Computed values

At the rev-vdW-DF2//r2SCAN+rVV10 level, the removal of one surface atom as GeH2(g) on Ge(111) with a full top-site H termination (one H per top Ge atom) after adsorbing 3.2 H per nm² (1.25 nm² surface cell) (remark: not checked against measurements; a rebuilt layer, which a real surface needn't reach; an upper bound) shows a ΔE_rem (minimum over sites found, any ligands supplied by the surface) of 2.17 eV.
At the RPBE//r2SCAN+rVV10 level, the removal of one surface atom as WF6(g) on F-covered W(100) at a coverage of 20.0 F atoms/nm², starting from the clean surface (0.80 nm² surface cell) (remark: not checked against measurements; a rebuilt layer, which a real surface needn't reach; an upper bound; r2SCAN+rVV10's magnetism here may be an artefact) shows a ΔE_rem (minimum over sites found, any ligands supplied by the surface) of -1.24 eV.
At the rev-vdW-DF2//r2SCAN+rVV10 level, the removal of one surface atom as SiF4(g) on β-Si3N4(0001) (6.0 NH2 nm⁻², 6.0 NH nm⁻²) covered with 5.3 nm⁻² of adsorbed HF (1.50 nm² surface cell) (remark: not checked against measurements; an upper bound) shows a ΔE_rem (minimum over sites found, any ligands supplied by the surface) of 6.62 eV.
According to rev-vdW-DF2//r2SCAN+rVV10, the removal of one surface atom as SiI4(g) on initially bare Si(100), with buckled dimers (p(2×2)), after adsorbing 10.2 I per nm² (1.18 nm² cell) (remark: not checked against measurements; a rebuilt layer, which a real surface needn't reach; an upper bound) has a ΔE_rem (minimum over sites found, any ligands supplied by the surface) of 1.36 eV.
According to HSE06//r2SCAN+rVV10, the removal of one surface atom as SiI4(g) on 4H-SiC(000-1), with one H on each top C atom, after replacing 6.1 H per nm² by I (0.98 nm² cell) (remark: not checked against measurements; an upper bound; on the hexagonally stacked one of this polytype's two terraces) has a ΔE_rem (minimum over sites found, any ligands supplied by the surface) of 3.25 eV.
At the rev-vdW-DF2//r2SCAN+rVV10 level, the removal of one surface atom as GaF3(g) on GaN(0001), with NH2 on three in four of the top Ga atoms and NH3 on the rest, after adsorbing 3.8 HF per nm² (1.05 nm² cell) (remark: not checked against measurements; an upper bound; the polar slab has an unscreened field) shows a ΔE_rem (minimum over sites found, any ligands supplied by the surface) of 6.96 eV.
According to HSE06//r2SCAN+rVV10, the removal of one surface atom as H2O(g) on initially bare α-Al2O3(1-102), after adsorbing 4.1 HF per nm² (1.22 nm² cell) (remark: not checked against measurements; an upper bound) has a ΔE_rem (minimum over sites found, any ligands supplied by the surface) of 2.28 eV.